Compound, Space group, System, Method, Remark, Result, lab value
tetragonal P₂O₂Se, "I4/mmm, tetragonal", -, r2SCAN, -, volume 12.7 Å³ per atom, -
Ba2SrS3, P-3m1, -, r²SCAN0, -, calculated smallest direct gap 4.341 eV, -
wurtzite magnesium telluride, -, 3 GPa, HSE06, -, calculated smallest direct gap 3.656 eV, "MgTe (β, wurtzite, P63mc) at ambient pressure: band gap 3.49 eV (direct)"
orthorhombic K₂Li₄BiSb, "Pmm2, orthorhombic", "-2.25% [001] uniaxial strain, lateral dimensions fixed", HSE06, -, mean distance to the nearest neighbour 2.954 Å; shortest distance from K to its first shell of neighbours 3.444 Å; longest distance from K to its first shell of neighbours 3.823 Å, -
CaPtCu4, P-6m2, -, HISS+SOC, -, volume 15.9 Å³ per atom, -
2H-SiC, P63mc, +4.5% shear strain between [1-100] and [0001], GFN1-xTB (tight binding), -, energy relative to the unstrained cell 7.663 meV/atom; shear stress 4.814 GPa, -
trigonal NaGaSe₂, "P3̄m1, trigonal", -, BEEF-vdW, -, elastic constant C13 16.93 GPa; elastic constant C33 79.75 GPa; elastic constant C44 17.57 GPa; Poisson's ratio (Hill average) 0.310; longitudinal speed of sound in a polycrystal 3.821 km/s; transverse speed of sound in a polycrystal 2.005 km/s, -
cubic Co₂AlSi, "Fm3̄m, cubic", +1.6% isotropic strain within the (110) plane, PBEsol+DMFT, -, largest lasting moment of a d shell in the paramagnet 0.310 μB; largest instantaneous moment of a d shell 1.330 μB; mass enhancement of the quasiparticles 1.626, -
monoclinic AlInV₂O₈, "C2/m, monoclinic", -, AM05, doubtful, electron effective mass 3.76 electron masses, -
tetragonal AuLiCu₂, "P4/mmm, tetragonal", -, PBEsol, without LO-TO splitting, highest zone-center phonon 420 cm⁻¹, -
rhombohedral NiSnTe₂, "R3̄m, rhombohedral", -, MACE-MPA-0 (machine-learned potential), -, formation energy -0.14 eV per atom, -
monoclinic CsKBe₂Br₆, "Cm, monoclinic", -0.75% isotropic strain within the (100) plane, mBEEF, -, volume 33.5 Å³ per atom, -
orthorhombic Na₄AuBr₃, "Cmmm, orthorhombic", -, PBEsol, without LO-TO splitting, highest zone-center phonon 201 cm⁻¹, -
orthorhombic NbGaPd₂, "F222, orthorhombic", -, r2SCAN, -, density of states within about 0.4 eV of the Fermi level 0.483 states/eV per atom; highest zone-centre vibration of the computed cell 232.3 cm⁻¹, -
trigonal RbMgSbCl₆, "P312, trigonal", -, HSE06, -, density 2.538 g/cm³; mean distance to the nearest neighbour 2.629 Å; lattice constant a 6.769 Å; lattice constant c 7.326 Å; mean distance from the Mg site to its 6 nearest neighbours 2.522 Å, -
orthorhombic cesium strontium iodide, "Cmcm, orthorhombic", -, PET-OMat-S (machine-learned potential), -, volume 50.4 Å³ per atom, -
AgBrCl, P21/m, -1% uniaxial strain along [010], HSE06+D3(BJ), -, volume 24.9 Å³ per atom, -
cubic RuCu₂Al, "F4̄3m, cubic", -, r2SCAN, -, lowest optical phonon at the zone centre (negative if imaginary) 177.6 cm⁻¹, -
orthorhombic Cu₂CdHfSe₂Te₂, "Fmm2, orthorhombic", -, MACE-MPA-0 (machine-learned potential), -, lowest optical phonon at the zone centre (negative if imaginary) 38.69 cm⁻¹, -
trigonal Pt₃Mg₂Cu, "P3̄m1, trigonal", -, r2SCAN, -, density 12.76 g/cm³; mean distance to the nearest neighbour 2.665 Å; lattice constant a 2.882 Å; lattice constant c 12.61 Å; mean distance from the Mg site to its 12 nearest neighbours 2.794 Å, -
cubic barium aluminum tantalate, "Fm3̄m, cubic", 10 GPa, vdW-DF-cx, -, calculated band gap 3.64 eV, -
Al6P5As, C222, -, PBEsol, -, calculated band gap 1.33 eV, -
tetragonal BSi₂As, "I4̄2d, tetragonal", -, PBEsol on HSE06 bands + SOC, -, electron mobility at 300 K (mean over directions) 750.1 cm²/(V s); electron mobility at 300 K (in the basal plane) 1090 cm²/(V s); electron mobility at 300 K (along c) 71.21 cm²/(V s); hole mobility at 300 K (mean over directions) 864.4 cm²/(V s); hole mobility at 300 K (in the basal plane) 841.0 cm²/(V s); hole mobility at 300 K (along c) 911.0 cm²/(V s), -
NiIr2, P-3m1, -, r2SCAN, -, elastic constant C13 174.2 GPa; elastic constant C33 582.3 GPa; elastic constant C44 157.8 GPa; Poisson's ratio (Hill average) 0.268; longitudinal speed of sound in a polycrystal 5.500 km/s; transverse speed of sound in a polycrystal 3.096 km/s, -